compound	symmetry	system	method	remark	result
β-gallium oxide	-	iron–silicon defect pair (Fe_Ga–Si_Ga), ground-state configuration in each charge state	HSE06	the supercell may bias an open shell's anisotropy; not checked against measurements	lowest principal value of the elastic dipole (positive if it expands the crystal) (charge +1, Fermi level at the valence band top) -4.8 eV; middle principal value of the elastic dipole (positive if it expands the crystal) (charge +1, Fermi level at the valence band top) -3.4 eV; highest principal value of the elastic dipole (positive if it expands the crystal) (charge +1, Fermi level at the valence band top) -1.6 eV
zinc oxide (ZnO)	-	copper–sulfur defect pair (Cu_Zn–S_O), ground-state configuration in each charge state	r2SCAN	not checked against measurements	lowest principal value of the elastic dipole (positive if it expands the crystal) (charge +1, Fermi level at the valence band top) 9.6 eV; middle principal value of the elastic dipole (positive if it expands the crystal) (charge +1, Fermi level at the valence band top) 10.3 eV; highest principal value of the elastic dipole (positive if it expands the crystal) (charge +1, Fermi level at the valence band top) 13.6 eV
gallium arsenide (GaAs)	-	tellurium–hydrogen defect pair (Te_As–H_i), ground-state configuration in each charge state	r2SCAN	the pair may not be bound	lowest principal value of the elastic dipole (positive if it expands the crystal) (charge +2, Fermi level at the valence band top) 11.5 eV; middle principal value of the elastic dipole (positive if it expands the crystal) (charge +2, Fermi level at the valence band top) 11.9 eV; highest principal value of the elastic dipole (positive if it expands the crystal) (charge +2, Fermi level at the valence band top) 15.1 eV
HfZrO4	Pc	Mg on Hf's site next to W on Hf's site, an ordered alloy, in its lowest form at each charge	DD-r²SCAN	the supercell may bias an open shell's anisotropy; not checked against measurements	lowest principal value of the elastic dipole (positive if it expands the crystal) (charge -2, Fermi level at the valence band top) -4.7 eV; middle principal value of the elastic dipole (positive if it expands the crystal) (charge -2, Fermi level at the valence band top) 1.4 eV; highest principal value of the elastic dipole (positive if it expands the crystal) (charge -2, Fermi level at the valence band top) 3.0 eV
aluminum nitride (AlN)	-	hafnium–hydrogen defect pair (Hf_Al–H_i), ground-state configuration in each charge state	HSE06	not checked against measurements	lowest principal value of the elastic dipole (positive if it expands the crystal) (charge -1, Fermi level at the valence band top) 13.4 eV; middle principal value of the elastic dipole (positive if it expands the crystal) (charge -1, Fermi level at the valence band top) 19.2 eV; highest principal value of the elastic dipole (positive if it expands the crystal) (charge -1, Fermi level at the valence band top) 20.8 eV
wurtzite GaN	P63mc	Sn on Ga's site next to interstitial F, in its lowest form at each charge	r2SCAN	not checked against measurements	lowest principal value of the elastic dipole (positive if it expands the crystal) (charge +1, Fermi level at the valence band top) 18.5 eV; middle principal value of the elastic dipole (positive if it expands the crystal) (charge +1, Fermi level at the valence band top) 20.8 eV; highest principal value of the elastic dipole (positive if it expands the crystal) (charge +1, Fermi level at the valence band top) 25.5 eV
α-quartz silica	P3221, no. 154	gallium–nitrogen defect pair (Ga_Si–N_O), ground-state configuration in each charge state	DD-r²SCAN	the supercell may bias an open shell's anisotropy; not checked against measurements	lowest principal value of the elastic dipole (positive if it expands the crystal) (charge 0) 0.0 eV; middle principal value of the elastic dipole (positive if it expands the crystal) (charge 0) 2.5 eV; highest principal value of the elastic dipole (positive if it expands the crystal) (charge 0) 7.4 eV
hexagonal germanium dioxide	-	sulfur–vacancy defect pair (S_O–V_O), in the lowest-energy configuration along its migration path	r2SCAN	a rival form or path lies close; depends on the cell's size; not checked against measurements	lowest principal value of the elastic dipole (positive if it expands the crystal) (charge +2, Fermi level at the valence band top) -8.8 eV; middle principal value of the elastic dipole (positive if it expands the crystal) (charge +2, Fermi level at the valence band top) 2.5 eV; highest principal value of the elastic dipole (positive if it expands the crystal) (charge +2, Fermi level at the valence band top) 8.5 eV
CuAu-I ordered In0.5Ga0.5As	P-4m2, no. 115	tin–vacancy defect pair (Sn_In–V_In), ordered alloy, lowest-energy configuration for each charge state	DD-r²SCAN	not checked against measurements	lowest principal value of the elastic dipole (positive if it expands the crystal) (charge -2, Fermi level at the valence band top) -12.6 eV; middle principal value of the elastic dipole (positive if it expands the crystal) (charge -2, Fermi level at the valence band top) -12.4 eV; highest principal value of the elastic dipole (positive if it expands the crystal) (charge -2, Fermi level at the valence band top) -5.9 eV
diamond cubic Si	Fd-3m	As on Si's site next to Pt on Si's site, in its lowest form at each charge	r2SCAN	the spin is unsure	lowest principal value of the elastic dipole (positive if it expands the crystal) (charge -1, Fermi level at the valence band top) -9.8 eV; middle principal value of the elastic dipole (positive if it expands the crystal) (charge -1, Fermi level at the valence band top) 4.6 eV; highest principal value of the elastic dipole (positive if it expands the crystal) (charge -1, Fermi level at the valence band top) 6.3 eV
rhombohedral lanthanum aluminate	-	germanium interstitial (Ge_i), in the lowest-energy configuration along its migration path	PBEsol	rough, as the host's stress is far from linear; depends on the cell's size; a rival form or path lies close; not checked against measurements	lowest principal value of the elastic dipole (positive if it expands the crystal) (charge 0) 24.8 eV; middle principal value of the elastic dipole (positive if it expands the crystal) (charge 0) 31.7 eV; highest principal value of the elastic dipole (positive if it expands the crystal) (charge 0) 39.4 eV
baddeleyite-type hafnium oxide	-	tantalum–nitrogen defect pair (Ta_Hf–N_i), ground-state configuration in each charge state	DD-r²SCAN	the pair may not be bound; the supercell may bias an open shell's anisotropy; not checked against measurements	lowest principal value of the elastic dipole (positive if it expands the crystal) (charge +3, Fermi level at the valence band top) -4.8 eV; middle principal value of the elastic dipole (positive if it expands the crystal) (charge +3, Fermi level at the valence band top) 3.6 eV; highest principal value of the elastic dipole (positive if it expands the crystal) (charge +3, Fermi level at the valence band top) 8.3 eV
monoclinic zirconia	-	lanthanum–niobium defect pair (La_Zr–Nb_Zr), ground-state configuration in each charge state	DD-r²SCAN	the supercell may bias an open shell's anisotropy; not checked against measurements	lowest principal value of the elastic dipole (positive if it expands the crystal) (charge -1, Fermi level at the valence band top) 8.7 eV; middle principal value of the elastic dipole (positive if it expands the crystal) (charge -1, Fermi level at the valence band top) 15.5 eV; highest principal value of the elastic dipole (positive if it expands the crystal) (charge -1, Fermi level at the valence band top) 20.3 eV
germanium (Ge)	-	phosphorus–vacancy pair (P_Ge–V_Ge), ground-state configuration in each charge state	DD-r²SCAN	-	lowest principal value of the elastic dipole (positive if it expands the crystal) (charge -2, Fermi level at the valence band top) -16.4 eV; middle principal value of the elastic dipole (positive if it expands the crystal) (charge -2, Fermi level at the valence band top) -7.6 eV; highest principal value of the elastic dipole (positive if it expands the crystal) (charge -2, Fermi level at the valence band top) -3.4 eV
theta-tantalum nitride	-	defect pair of a vanadium dopant on a tantalum site and the tantalum vacancy, in the lowest-energy configuration along its migration path	PBEsol	not checked against measurements	lowest principal value of the elastic dipole (positive if it expands the crystal) -32.0 eV; middle principal value of the elastic dipole (positive if it expands the crystal) -11.5 eV; highest principal value of the elastic dipole (positive if it expands the crystal) -8.0 eV
α-alumina	R-3c, no. 167	carbon–yttrium defect pair (C_Al–Y_Al), ground-state configuration in each charge state	DD-r²SCAN	not checked against measurements	lowest principal value of the elastic dipole (positive if it expands the crystal) (charge -1, Fermi level at the valence band top) 20.9 eV; middle principal value of the elastic dipole (positive if it expands the crystal) (charge -1, Fermi level at the valence band top) 24.8 eV; highest principal value of the elastic dipole (positive if it expands the crystal) (charge -1, Fermi level at the valence band top) 32.6 eV